yttrium oxide (Y4O5) in C2/m, #12; r2SCAN+rVV10; atomic volume 15.2 Å3/atom